PbF4 (space group P-1, No. 2) by PBE => ΔH_f -1.81 eV atom⁻¹ [measured: PbF4 (I4/mmm): formation enthalpy = -225 kcal/mol, or -1.95 eV/atom (298 K)]
ScNiAl (space group P4122) by r2SCAN => ΔH_f -0.62 eV atom⁻¹
CsTl4Cl5 (space group I4/m, No. 87) by PBE => ΔH_f -1.24 eV atom⁻¹
KVWCl6 (space group P3) by r2SCAN+U => ΔH_f -1.50 eV atom⁻¹
La2ZrAl3 (space group P63/mmc, No. 194) by r2SCAN => ΔH_f -0.42 eV atom⁻¹
Li5(CN2)N (space group P3m1, No. 156), ISPIN = 1 by r2SCAN => ΔH_f -0.58 eV atom⁻¹
TaNi3 (space group I4/mmm, No. 139) by r2SCAN => ΔH_f -0.30 eV atom⁻¹
V3O2F4 (space group Pbcn, No. 60) by r2SCAN+rVV10 => ΔH_f -3.01 eV atom⁻¹
Rb3CuAu2Bi2 (space group C2/m, No. 12) by r2SCAN+rVV10 => ΔH_f -0.33 eV atom⁻¹
Co8Pt (space group I4/mmm, No. 139) by r2SCAN => ΔH_f -0.02 eV atom⁻¹
CsPt (space group P63/mmc) by r2SCAN+rVV10 => ΔH_f -0.03 eV atom⁻¹
DyPtP (space group P-6m2, No. 187) by PBE => ΔH_f -1.37 eV atom⁻¹
LiGdPdPb6 (space group R3m, No. 160) by r2SCAN => ΔH_f -0.16 eV atom⁻¹
Sr2SbI (space group R-3m, No. 166) by PBE => ΔH_f -1.34 eV atom⁻¹
TiCoP (space group P-62m, No. 189) by r2SCAN => ΔH_f -1.06 eV atom⁻¹
ZrTeI (space group R-3m, No. 166) by r2SCAN+rVV10 => ΔH_f -0.99 eV atom⁻¹
Cs3Al2H5 (space group Cmmm, No. 65) by HSE06 => ΔH_f -0.18 eV atom⁻¹
K2Cd(N3)4 (space group C222, No. 21) by r2SCAN => ΔH_f 0.16 eV atom⁻¹
Li2BeO2 (space group C2/c, No. 15) by r2SCAN => ΔH_f -2.35 eV atom⁻¹
Ba3N2 (space group R-3c) by r2SCAN+rVV10 => ΔH_f -0.57 eV atom⁻¹ [measured: Ba3N2 (phase not stated): formation enthalpy = -363 kJ/mol (298 K)]
TaMo2B6 (space group P6/mmm, No. 191) by PBE => ΔH_f -0.42 eV atom⁻¹
TiNbN2 (space group I41/amd, No. 141) by r2SCAN => ΔH_f -1.53 eV atom⁻¹
YSc2H6 (space group I4/mmm, No. 139) by r2SCAN => ΔH_f -0.75 eV atom⁻¹
KCdBr3 (space group R3c, No. 161) by r2SCAN => ΔH_f -1.41 eV atom⁻¹